formula; space group; theory; remark; enthalpy of formation [eV/atom]
La3In2; I4/mmm, #139; HSE; -; -0.45
LaIr2B2N; I4/mmm, #139; GGA-PBEsol; -; -1.00
BaCaZr2O6; Imm2, #44; GGA-PBEsol; -; -3.35
ScCu4Al; F-43m, #216; rev-vdW-DF2; -; -0.29
In3Al2P3N2; R3m, #160; DFT-LDA; doubtful: it includes the strain energy of another functional's geometry; -0.32
LaRuIrP2; I-4m2, #119; GGA-PBEsol; -; -1.06
Ti3Si; I4/mmm, #139; PET-OMat-S (machine-learned potential); -; -0.43
La2Ti4PdRh3; Amm2, #38; HSE; -; -0.72
BaScAl; I4/mmm, #139; r²SCAN; -; -0.20
YLu3S8; P1, #1; GGA-PBEsol; -; -1.75
LiRhSe2; P-3m1; GGA-PBEsol; -; -0.76
AlVPd2; P4/mmm, #123; PET-OMAD-S (machine-learned potential); -; -0.52
Al3GaN2As2; Amm2, #38; PET-OMAD-S (machine-learned potential); -; -0.50
BaMg3O4; Pm-3m, #221; DFT-LDA; -; -2.43
InSbS; P21/m; r²SCAN; -; -0.49
ordered Cu2Te0.5Se2.5; I4/m, #87; WC; doubtful: it includes the strain energy of another functional's geometry; -0.04